Computed values

1. La3YAu2 [Pmc21]: r2SCAN ε_2 at 3 eV excluding the intraband (Drude) term 8.4, ε_2 at 5 eV excluding the intraband (Drude) term 5.7
2. Pd5Au6Zn [Cmmm]: r2SCAN ε_2 at 3 eV excluding the intraband (Drude) term 11, ε_2 at 5 eV excluding the intraband (Drude) term 5.0